Simulation summary

crystal  system  method  remark  result
vacancy-compensated Be-doped wurtzite GaN (Be on 18.8% of cation sites, vacancies on 6.25% of N sites)  cell and ions relaxed to zero stress, one Ga$_{39}$Be$_9$N$_{45}$ SQS cell, single ferroelectric domain  r2SCAN  not checked against measurements  piezoelectric tensor element e33 0.71 C m⁻²; piezoelectric tensor element e31 -0.42 C m⁻²; piezoelectric tensor element e15 -0.23 C m⁻²; substrate-clamped piezoelectric coefficient (e$_{31}$,f) -0.61 C m⁻²
Pca2₁ HfO$_2$ with 6.25% Sr on cation sites, compensated by vacancies on 3.12% of O sites  (001) film, 0% biaxial strain, Hf$_{30}$Sr$_2$O$_{62}$ SQS cell, single domain, axis 1 = long axis, axis 3 ∥ P (fluorite reference)  r2SCAN+rVV10  not checked against measurements  piezoelectric tensor element e33 -1.39 C m⁻²; piezoelectric tensor element e31 -1.34 C m⁻²; piezoelectric tensor element e32 -1.65 C m⁻²; piezoelectric tensor element e15 -0.29 C m⁻²; piezoelectric tensor element e24 0.47 C m⁻²
wurtzite Zn0.67Mg0.33O with Zr on 2.08% of the cation sites and compensating vacancies on 2.08% of the cation sites  stress-free, one quasi-random Zn30Mg16ZrO48 cell, single domain  r2SCAN  not checked against measurements  piezoelectric tensor element e33 1.74 C m⁻²; piezoelectric tensor element e31 -0.56 C m⁻²; piezoelectric tensor element e15 -0.40 C m⁻²; substrate-clamped piezoelectric coefficient (e$_{31}$,f) -1.76 C m⁻²
polar orthorhombic (Pca21) HfO2 with La on 6.25% of the cation sites and Nb on 6.25% of the cation sites  (001) film at +2% biaxial strain, one quasi-random Hf28La2Nb2O64 cell, single domain, axis 1 the long one and 3 along the polarization as counted from fluorite  LDA  not checked against measurements  piezoelectric tensor element e33 -2.24 C m⁻²; piezoelectric tensor element e31 -2.70 C m⁻²; piezoelectric tensor element e32 -1.76 C m⁻²; piezoelectric tensor element e15 -0.50 C m⁻²; piezoelectric tensor element e24 0.55 C m⁻²
wurtzite AlN with Sc on 16.7% of the cation sites, with the dopants filling whole columns along c  stress-free, Al40Sc8N48 cell, single domain  r2SCAN  -  piezoelectric tensor element e33 1.95 C m⁻²; piezoelectric tensor element e31 -0.67 C m⁻²; piezoelectric tensor element e15 -0.27 C m⁻²; substrate-clamped piezoelectric coefficient (e$_{31}$,f) -1.44 C m⁻²
yttrium-doped wurtzite Al$_{0.83}$Sc$_{0.17}$N (4.17% of cation sites)  cell and ions relaxed to zero stress, one Al$_{38}$Sc$_8$Y$_2$N$_{48}$ SQS cell, single ferroelectric domain  LDA  not checked against measurements  piezoelectric tensor element e33 2.16 C m⁻²; piezoelectric tensor element e31 -0.75 C m⁻²; piezoelectric tensor element e15 -0.35 C m⁻²; substrate-clamped piezoelectric coefficient (e$_{31}$,f) -1.86 C m⁻²
hexagonal wurtzite AlN with 8.33% anion-site As doping  single-domain configuration, supercell of Al$_{48}$N$_{44}$As$_4$, σ$_{ij}$ = 0 for all components  LDA  not checked against measurements  piezoelectric tensor element e33 1.51 C m⁻²; piezoelectric tensor element e31 -0.50 C m⁻²; piezoelectric tensor element e15 -0.33 C m⁻²; substrate-clamped piezoelectric coefficient (e$_{31}$,f) -0.92 C m⁻²
polar Pca2₁ orthorhombic ZrO$_2$  (101)-oriented film, ε = +2% (biaxial), monodomain, x1 along the long cell axis, x3 along P referenced to fluorite  PBEsol  not checked against measurements  piezoelectric tensor element e33 -1.61 C m⁻²; piezoelectric tensor element e31 -2.34 C m⁻²; piezoelectric tensor element e32 -1.83 C m⁻²; piezoelectric tensor element e15 -0.33 C m⁻²; piezoelectric tensor element e24 0.85 C m⁻²
polar o-ZrO$_2$ co-doped on the cation sublattice with Sc (6.25%) and Ta (6.25%)  0 GPa, Zr$_{28}$Sc$_2$Ta$_2$O$_{64}$ quasirandom supercell, single configuration, single domain, 1-axis on the long axis, 3-axis on the polarization vector as defined from cubic fluorite  r2SCAN+rVV10  not checked against measurements  piezoelectric tensor element e33 -1.64 C m⁻²; piezoelectric tensor element e31 -1.82 C m⁻²; piezoelectric tensor element e32 -1.89 C m⁻²; piezoelectric tensor element e15 -0.28 C m⁻²; piezoelectric tensor element e24 0.73 C m⁻²
polar orthorhombic Hf$_{0.5}$Zr$_{0.5}$O$_2$ (space group 29) with a cation-site Ce fraction of 6.25%  (111) film, -3% biaxial strain, Hf$_{15}$Zr$_{15}$Ce$_2$O$_{64}$ SQS cell, single domain, axis 1 = long axis, axis 3 ∥ P (fluorite reference)  PBEsol  not checked against measurements  piezoelectric tensor element e33 -2.31 C m⁻²; piezoelectric tensor element e31 -1.06 C m⁻²; piezoelectric tensor element e32 -1.85 C m⁻²; piezoelectric tensor element e15 -0.07 C m⁻²; piezoelectric tensor element e24 0.88 C m⁻²
wurtzite AlN co-doped with Mg on 8.33% of cation sites and O on 8.33% of anion sites  cell and ions relaxed to zero stress, one Al$_{44}$Mg$_4$N$_{44}$O$_4$ SQS cell, single ferroelectric domain  r2SCAN+rVV10  not checked against measurements  piezoelectric tensor element e33 1.60 C m⁻²; piezoelectric tensor element e31 -0.63 C m⁻²; piezoelectric tensor element e15 -0.33 C m⁻²; substrate-clamped piezoelectric coefficient (e$_{31}$,f) -1.13 C m⁻²
Pca2₁ HfO$_2$ with 6.25% Sc on cation sites, compensated by vacancies on 1.56% of O sites  (111) film, +2% biaxial strain, Hf$_{30}$Sc$_2$O$_{63}$ SQS cell, single domain, axis 1 = long axis, axis 3 ∥ P (fluorite reference)  PBEsol  not checked against measurements  piezoelectric tensor element e33 -1.21 C m⁻²; piezoelectric tensor element e31 -2.32 C m⁻²; piezoelectric tensor element e32 -1.58 C m⁻²; piezoelectric tensor element e15 -0.37 C m⁻²; piezoelectric tensor element e24 0.68 C m⁻²